DFT results

We ran r²SCAN, of the electrons alone, at long wavelengths on ordered Sr4BeGe0.5Si2.5O14B2 in P2, #3 and found that its Δn is 0.021 and its refractive index (RI) is 1.690.